crystal; space group; case; functional; remark; result
orthorhombic Na2YbCdSb2; Pmc2_1; In-for-Cd substitution, substitution level 1/4; HSE06; -; "calculated largest gap near EF 0.461 eV; calculated energy gap between occupied and unoccupied states 0.000 eV"
InGa4Al2N7; Cm; neutral N vacancy (site 3 of 7), 42-atom cell, from the pure elements; PET-OMat-S (machine-learned potential); -; E_f 2.4 eV
hexagonal Pt2Si3; P6_3/mmc; Ge-for-Pt substitution, substitution level 1/12; r2SCAN; doubtful; energy of substitution 2.8 eV
tetragonal MgZr3Co2(110) surface; P4/mmm; t_film = 8.6 Å; HSE06; -; net spin moment 0.2 Bohr magnetons per atom
cubic MgZrAuIn; F-43m; -; PBEsol; -; "spectral reflectance at 589 nm 46.57 %; real refractive index (589 nm) 3.403; absorption index k at 589 nm 2.468; real refractive index (193 nm) 1.102; absorption index k at 193 nm 2.440"
orthorhombic ordered ScAs0.25Sb0.75; Cmmm; Se-for-Sb substitution (site 2 of 2), substitution level 1/12; r2SCAN; -; electronic DOS in a window of about ±0.4 eV centered on the Fermi energy 0.190 states/eV per atom
Gd3YSc4O12; Pm; -; PBEsol; -; bulk modulus K 175 GPa
monoclinic BaVAs2O8(100) surface; C2/m; t_film = 8.2 Å; r2SCAN; -; largest local spin magnetic moment μ_spin 0.235 μB
cubic ScZrIrAg; F-43m; neutral Ag antisite on the Zr site, pure-element reservoirs, 32-atom supercell; MACE-MPA-0 (machine-learned potential); -; E_f 0.6 eV
monoclinic Ge2CSn3Si2; Cm; -; PET-MAD-S 1.6 (machine-learned potential); -; E_form 0.3 eV atom⁻¹
monoclinic SrPbTi6O14; Pm; -; r2SCAN; -; conduction-band effective mass 2.01 m0
rocksaline MgMoN2; -; Sc-for-Mg substitution, substitution level 1/8; PBEsol; doubtful: the moment doesn't fit the electron count, so bands are partly filled on this k-mesh; "net spin magnetic moment per cell 0.626 μB; largest local spin magnetic moment μ_spin 0.067 μB"